Calculated properties

## ordered HfSi0.75Ge0.25 in P2/m
DFT-PBEsol results
DOS near EF (about ±0.2 eV): 0.441 states/eV per atom

## LiZn in Pm-3m
LAK results
DOS near EF (about ±0.2 eV): 0.283 states/eV per atom

## ordered SnSe0.5Te1.5 in P3m1, on the lattice of Mo2SeTe3
rev-vdW-DF2 results
DOS near EF (about ±0.2 eV): 0.704 states/eV per atom

## Zr2AlN MAX phase, +0.8% biaxial strain in the (0001) plane
DFT-PBE results
DOS near EF (about ±0.2 eV): 0.383 states/eV per atom
strain energy: 1.781 meV atom⁻¹
average in-plane stress (σxx + σyy)/2 (tensile > 0): 2.168 GPa

## CaAl2 in I4/mmm
DFT (LDA) results
DOS near EF (about ±0.2 eV): 0.458 states/eV per atom

## CoCuAl5 in Cm
DFT (LDA) results
DOS near EF (about ±0.2 eV): 0.348 states/eV per atom

## CaCo2CO in Fmmm, at 4 GPa
DFT-PBE results
DOS near EF (about ±0.2 eV): 0.487 states/eV per atom

## SnCdO2 in P4/nmm, on the lattice of SnZnO2
DFT (LDA) results
DOS near EF (about ±0.2 eV): 0.188 states/eV per atom

## Li2PbNAs in P4/mmm, -0.5% biaxial strain in the (001) plane
DFT-PBE results
DOS near EF (about ±0.2 eV): 0.565 states/eV per atom
strain energy: 0.459 meV atom⁻¹
average in-plane stress (σxx + σyy)/2 (tensile > 0): -0.716 GPa

## hcp Hf in P63/mmc
DFT-PBEsol results
DOS near EF (about ±0.2 eV): 0.811 states/eV per atom
mean Fermi speed: 3.914 10⁵ m/s

## MnFePtNi in Pmmm
LAK results
DOS near EF (about ±0.2 eV): 0.450 states/eV per atom
mean Fermi speed: 5.097 10⁵ m/s
spin polarisation near the Fermi level: -37.27 %
maximum local spin moment: 3.855 μ_B

## Ta2VTiSi4 in Pmm2
WC results
DOS near EF (about ±0.2 eV): 0.471 states/eV per atom

## ordered NiGe0.25Si0.75 in R3
DFT-PBE results
DOS near EF (about ±0.2 eV): 0.358 states/eV per atom
shear modulus (VRH average): 37.20 GPa
VRH-averaged elastic modulus E: 103.6 GPa
C11: 242.7 GPa
C12: 127.3 GPa
C13: 124.3 GPa

## W2ReMoO8, 2D sheet, -0.75% biaxial strain in its plane
DFT (LDA) results
DOS near EF (about ±0.2 eV): 0.391 states/eV per atom

## indium monotelluride-II
DFT (LDA) results
DOS near EF (about ±0.2 eV): 0.496 states/eV per atom
mean Fermi speed: 9.429 10⁵ m/s

## TiCr2Ge6 in C222, -1.5% biaxial strain in the (001) plane
DFT-PBEsol results
remark: doubtful
DOS near EF (about ±0.2 eV): 0.345 states/eV per atom
spin polarisation near the Fermi level: -19.56 %